First-principles data

* gas-phase ligand exchange Co(Me-amd)2 + Al(CH3)3 → Co(Me-amd)(CH3) + Al(Me-amd)(CH3)2, Me-amd: N,N'-dimethylacetamidinate: ωB97M-V//ωB97X-D3(BJ) (remark: not checked against measurements) quartet-path TS enthalpy at 298 K, elementary step 2 of 2, from separated reactants -77.7 kJ/mol
* gas-phase reaction RuCp2 + Si(OH)(OSiH3)3 → RuCp(OH) + Si(OSiH3)3(cyclo[CHCHCHCHCH]), second reactant: a molecular model of a lone silanol; surface modeled: silica: r2SCAN-D4//ωB97X-D3(BJ) (remark: not checked against measurements; another of the model's groups binds in the highest saddle, which may lie too low) TS enthalpy at 298 K relative to separated reactants (singlet pathway, step 1 of 2) 201.9 kJ/mol
* the gas-phase ligand exchange Rh(EtCp)(chd) + Al(CH3)3 → Rh(CH3)(chd) + Al(EtCp)(CH3)2, chd: 1,3-cyclohexadiene: PW6B95-D3(BJ)//ωB97X-D3(BJ) (remark: not checked against measurements) TS enthalpy at 298 K relative to separated reactants (singlet pathway, step 1 of 2) 44.4 kJ/mol
* gas-phase reaction between Ta(CH$_{3}$)$_{3}$Cl$_{2}$ and GeH$_{2}$ yielding the insertion product Ta(GeH$_{2}$CH$_{3}$)(CH$_{3}$)$_{2}$Cl$_{2}$: PW6B95-D3(BJ)//ωB97X-D3(BJ) (remark: the same calculation in ωB97M-V missed its lab check on activation energies; part of the path wasn't followed, so the barrier may be higher) enthalpy barrier at 298 K for the singlet channel relative to the free reactants -20.8 kJ/mol
* the gas-phase ligand exchange NiCl2 + Al(C2H5)3 → Ni(C2H5)Cl + Al(C2H5)2Cl: PW6B95-D3(BJ)//ωB97X-D3(BJ) (remark: not checked against measurements) TS enthalpy at 298 K relative to separated reactants (singlet pathway, step 2 of 2) -100.3 kJ/mol
* gas-phase silylation Ni(Me-amd)2 + Si2H6 → Ni(Me-amd)(SiH3) + SiH3N(C(CH3)(NCH3))(CH3), Me-amd: N,N'-dimethylacetamidinate: ωB97M-V//ωB97X-D3(BJ) (remark: not checked against measurements; spin-contaminated; a far lower saddle may exist) TS enthalpy at 298 K relative to separated reactants (singlet pathway, step 1 of 2) 62.1 kJ/mol
* gas-phase ligand exchange Ni(acac)2 + Al(CH3)2Cl → Ni(acac)Cl + Al(acac)(CH3)2, acac: acetylacetonate: r2SCAN-D4//ωB97X-D3(BJ) (remark: not checked against measurements; a ground state's spin is unsure) enthalpy of the transition state at 298 K relative to the separated reactants for step 2 of 2 on the triplet pathway -87.2 kJ/mol
* addition reaction Ta((CH$_{3}$)$_{3}$CN)(N(CH$_{3}$)$_{2}$)3 + SiH$_{2}$Cl$_{2}$ → Ta(SiH$_{2}$ClNC(CH$_{3}$)$_{3}$)(N(CH$_{3}$)$_{2}$)3Cl in the gas phase: r2SCAN-D4//ωB97X-D3(BJ) (remark: not checked against measurements) TS enthalpy at 298 K relative to separated reactants (singlet pathway, step 2 of 2) -5.9 kJ/mol